formula; symmetry; theory; formation enthalpy [eV atom⁻¹]
yttrium zirconium nitride (YZrN2); R-3m; PBEsol; -1.9
lithium magnesium oxide (Li2MgO2); P6_3/mmc; r²SCAN+rVV10; -2.3